Within GGA-PBEsol, hexagonal PbZnSSe in P63mc is found to have a lowest optical phonon frequency at Γ (imaginary shown as negative) of -25.15 cm-1.
rhombohedral NiAg3Al3 in R3m was studied in EAM (force field), where its lowest optical phonon frequency at Γ (imaginary shown as negative) equals 33.89 cm-1.
Within rev-vdW-DF2, trigonal SnZnSe2 in P3m1 is found to have a lowest optical phonon frequency at Γ (imaginary shown as negative) of 20.19 cm-1.
cubic UIrSb in F-43m was studied in GGA-PBEsol, where its lowest optical phonon frequency at Γ (imaginary shown as negative) equals 108.7 cm-1.
Within PET-MAD-S 1.6 (machine-learned potential), tetragonal PbHgZnTe3 in I4mm is found to have a lowest optical phonon frequency at Γ (imaginary shown as negative) of -95.41 cm-1.
trigonal BeZn5S5Se in P3m1 was studied in GGA-PBEsol, where its lowest optical phonon frequency at Γ (imaginary shown as negative) equals 42.48 cm-1, its average high-frequency dielectric constant equals 6.087 and its mean long-wavelength refractive index equals 2.467.
Within PET-OMat-S (machine-learned potential), Pd2Ge3 in P63/mmc is found to have a lowest optical phonon frequency at Γ (imaginary shown as negative) of 35.76 cm-1.
tetragonal U3Si in I4/mmm (starting from orthorhombic Fmmm) was studied in GGA-PBEsol, where its lowest optical phonon frequency at Γ (imaginary shown as negative) equals 28.93 cm-1.
Within PET-OMat-S (machine-learned potential), triclinic Ni6In2Sn4BiSb in P1 is found to have a lowest optical phonon frequency at Γ (imaginary shown as negative) of 64.05 cm-1.
Within SevenNet-0 (machine-learned potential), trigonal Ga4Al2PSb5 in P3m1 is found to have a lowest optical phonon frequency at Γ (imaginary shown as negative) of 26.42 cm-1.
ZrNiSi in P-62m was studied in PET-OMat-S (machine-learned potential), where its lowest optical phonon frequency at Γ (imaginary shown as negative) equals 117.2 cm-1.
Within GGA-PBEsol, rhombohedral W4Cr3 in R-3m is found to have a lowest optical phonon frequency at Γ (imaginary shown as negative) of 130.4 cm-1.
LiLu2RuO6 in C2/m was studied in SevenNet-l3i5 (machine-learned potential), where its lowest optical phonon frequency at Γ (imaginary shown as negative) equals -63.82 cm-1.
Pb4Ga4GeS12 in P-421c (+3.6% biaxial strain in the (001) plane) was studied in PET-OMAD-S (machine-learned potential), where its lowest optical phonon frequency at Γ (imaginary shown as negative) equals 17.47 cm-1.
tetragonal PtCu8 in I4/mmm was studied in PET-OMat-S (machine-learned potential), where its lowest optical phonon frequency at Γ (imaginary shown as negative) equals 113.2 cm-1.
Within PET-OMat-S (machine-learned potential), tetragonal Mn3Ir in I4/mmm is found to have a lowest optical phonon frequency at Γ (imaginary shown as negative) of 113.7 cm-1.
Within rev-vdW-DF2, orthorhombic SiSe2 is found to have a lowest optical phonon frequency at Γ (imaginary shown as negative) of 54.09 cm-1.
monoclinic C10H8BrP3O2 in P21/m was studied in rVV10, where its lowest optical phonon frequency at Γ (imaginary shown as negative) equals -76.43 cm-1.
monoclinic Pt2AlSi in P21/m was studied in MACE-MPA-0 (machine-learned potential), where its lowest optical phonon frequency at Γ (imaginary shown as negative) equals 60.85 cm-1.
Within MACE-MPA-0 (machine-learned potential), Ca2ZnWO6 in I4/m is found to have a lowest optical phonon frequency at Γ (imaginary shown as negative) of -148.4 cm-1.
Within WC, orthorhombic Hg3STe2 in Imm2 is found to have a lowest optical phonon frequency at Γ (imaginary shown as negative) of 24.17 cm-1.
tetragonal FeNb2O6 in P42/mnm was studied in CHGNet 0.3.0 (machine-learned potential), where its lowest optical phonon frequency at Γ (imaginary shown as negative) equals -86.55 cm-1.
Sr2HfBiO6 in R3 was studied in SevenNet-l3i5 (machine-learned potential), where its lowest optical phonon frequency at Γ (imaginary shown as negative) equals 70.49 cm-1.
rhombohedral NiAgAl5 in R3m was studied in PET-OMat-S (machine-learned potential), where its lowest optical phonon frequency at Γ (imaginary shown as negative) equals 54.21 cm-1.
Within GGA-PBEsol, trigonal Ca3CdNb2O9 in P-3m1 is found to have a lowest optical phonon frequency at Γ (imaginary shown as negative) of -226.3 cm-1.
KInO2 in R-3m was studied in DFT-LDA, where its lowest optical phonon frequency at Γ (imaginary shown as negative) equals -125.2 cm-1.
Within GFN1-xTB (tight binding), monoclinic Al6NP3As2 in Pm is found to have a lowest optical phonon frequency at Γ (imaginary shown as negative) of 53.19 cm-1.
orthorhombic PtNi5Si6 in Pmm2 was studied in PET-OMat-S (machine-learned potential) (remark: doubtful), where its lowest optical phonon frequency at Γ (imaginary shown as negative) equals 71.25 cm-1.
monoclinic ordered Al0.5Ga0.5Te in Cm was studied in rVV10, where its lowest optical phonon frequency at Γ (imaginary shown as negative) equals 45.64 cm-1.
Within PET-OMat-S (machine-learned potential), monoclinic Zr4NiPt3Ge4 in Pm is found to have a lowest optical phonon frequency at Γ (imaginary shown as negative) of 69.66 cm-1.
Within MACE-MPA-0 (machine-learned potential), rhombohedral SbNi2GaO6 in R3 is found to have a lowest optical phonon frequency at Γ (imaginary shown as negative) of 164.3 cm-1.
Within PET-OMat-S (machine-learned potential), Mn2CoPt in P4/mmm is found to have a lowest optical phonon frequency at Γ (imaginary shown as negative) of 120.4 cm-1.